First-principles data

amorphous HfO2 with 6.7 OH per nm², S atom (bonded to 2 O, and to O of the surface) of intact adsorbed SO2, coverage 0.84 per nm² by PBEsol ΔSCF on r2SCAN+rVV10 geometries (remark: its lab check passed, but had no case like this; one small patch, and a learned potential made the glass) => BE(S 2p3/2) relative to E_vac of the surface prior to adsorption (single-line experimental calibration) 170.96 eV
amorphous oxide with a metal composition of In:Ga:Zn = 2:1:3, In atom (bonded to 5 O; to 6 O without the defect; 2.21 Å from the defect) at an O vacancy (charge +2; the missing O was bonded to 3 In and 1 Ga; nearest metals In at 2.2 Å, In at 2.3 Å, In at 2.5 Å, Ga at 2.6 Å and Ga at 3.1 Å) by r2SCAN (remark: not checked against measurements; a learned potential made the glass; without the cell's charged background, about 0.2 eV higher per unit of positive charge; with the core hole its sign may differ) => In 1s binding energy shift without final-state effects, relative to the In average in the defect-free film -0.15 eV, defect-induced initial-state shift in the In 1s binding energy of the same atom 0.19 eV
Ca-Zr co-doped h-BN-like GaN (8.33% Ca, 8.33% Zr of cation sites), constrained to be planar, Ga₄₀Ca₄Zr₄N₄₈ SQS supercell, one configuration, coherent with wurtzite (0001) at +2% biaxial strain by HSE06 on r2SCAN+rVV10 geometries (remark: this method missed its lab check) => calculated band gap (counting any defect levels) 2.53 eV
N diffusion along the coherent interface of Rh(111) with Ru(0001), 1:1 lattice match, 0° rotation, strains of -0.6% and -0.6% in Ru by RPBE (remark: the same calculation in r2SCAN missed its lab check; an idealized interface) => excess energy of N on a substitutional site over the most favorable N configuration there 1.09 eV, energy difference between interstitial N and the most stable state of N there 0.00 eV
step 1,3-cyclohexadiene* → cyclo[CH₂CHCHCHCHCH]* + H* on Ir(111) bearing a precoverage of 6.8 Cl atoms per nm², 1.03 nm² cell, chd: 1,3-cyclohexadiene by rev-vdW-DF2 (remark: this method missed its lab check on clean surfaces' barriers; the barrier may be too high, as the path starts above the reactants' lowest state; the layer rearranges into a higher form than its reference, and a lower one may exist) => intrinsic activation energy of the surface step, from the adsorbed reactant 0.63 eV, transition-state destabilization relative to the clean surface, both energies referenced to the gas (positive = less stable) 1.36 eV
V_Ga + 2H complex near the amorphous Al₂O₃/amorphous InGaZnO₄ interface, a-InGaZnO₄ side of interface 1, d = 2.2 Å by HISS (remark: one site in one model; an unsure charge correction; the passivant doesn't stay bonded at the defect; includes a wider rearrangement of the stack; not checked against measurements) => passivation energy gain relative to 2 free H atoms (positive = bound), for charge -1 both with and without the added atoms 9.00 eV, energy required to remove 2 H as free atoms, with E_F at the CBM of amorphous InGaZnO₄ 6.69 eV
glassy Ga₂O₃, Ga atom (bonded to 5 O; 3.66 Å from the defect) at an O vacancy (charge +2; the missing O was bonded to 3 Ga; nearest metals Ga at 1.6 Å, Ga at 2.1 Å, Ga at 2.2 Å, Ga at 3.1 Å and Ga at 3.3 Å) by r2SCAN (remark: such values missed their lab check; a learned potential made the glass; includes a lasting rearrangement of the glass) => ⁷¹Ga quadrupole coupling constant (C_Q) 5.4 MHz, EFG asymmetry parameter η 0.64
gas-phase silylation Rh(CH2CHCHCH2)Cp + SiH4 → Rh(CH2CHCHCH2)(SiH3) + CpH by ωB97X-D3(BJ) (remark: an atom bridges the metal and another atom in the product) => Rh-Si distance (new bond, first product) 2.18 Å, Mayer bond order (MBO) of the newly formed Rh–Si bond in the first product 1.07, Hirshfeld charge q(Rh) in the first product 0.07 e
amorphous Ga-Zn oxide (Ga:Zn = 1:2), Zn atom (bonded to 4 O; to 3 O without the defect; 2.51 Å from the defect) at an O vacancy holding one H (charge -1; as H on metal; the missing O was bonded to 3 Ga; nearest metals Ga at 1.5 Å, Ga at 1.9 Å, Ga at 2.0 Å, Zn at 2.5 Å and Zn at 3.4 Å) by r2SCAN (remark: not checked against measurements; a learned potential made the glass; it may ionize in a larger cell; metals trap two of the electrons, and in HSE06 such forms are almost never as stable as charge +1; without the cell's charged background, about 0.2 eV higher per unit of positive charge; with the core hole its sign may differ) => Zn 1s binding energy shift without final-state effects, relative to the Zn average in the defect-free film 0.23 eV, defect-induced initial-state shift in the Zn 1s binding energy of the same atom -0.35 eV
As-substituted ZnO (P63mc, Zn-site dopant fraction 1.39%, dopant density 5.9×10²⁰ cm⁻³), periodic array of neutral dopants, at the undoped r2SCAN lattice, site symmetry m by r2SCAN (remark: not checked against measurements; another form is close in energy, and other methods may prefer it) => mean radius R_1 of the first coordination shell of As 2.041 Å, min. NN distance of As 1.843 Å, largest distance from As to a nearest neighbor 2.625 Å, As off-centering distance 0.08 Å, mean NN distance d_NN of the replaced atom (undoped host) 1.973 Å, average linear lattice strain if the cell were allowed to relax 0.163 %
wurtzite AlN [P6₃mc, hexagonal], Os-for-Al substitution (Os_Al), charge +3, spin 1, about C3v symmetry, nucleus: N with 1 Os at 1.90 Å and 3 Al at 2.01 Å, 1.9 Å from the atom with the most spin by r2SCAN on HSE06 geometries (remark: in a test radical the isotropic part was over 25% off the all-electron value) => a_iso(¹⁴N) 4.14 MHz, ¹⁴N dipolar HFCC A_dip (A∥ = A_iso + 2A_dip) -2.52 MHz
MoCl5 adsorbed on bare rutile TiO2(110), coverage 0.87 per nm², reacted: split into MoCl3 (on O and Ti) and 2 × Cl (on Ti), 2 Mo-Cl bonds opened by RPBE-D3//r2SCAN+rVV10 (remark: not checked against measurements; depends on the slab's thickness; other products may be lower) => ΔE_ads, reactive, from the gas phase (exothermic < 0) -2.64 eV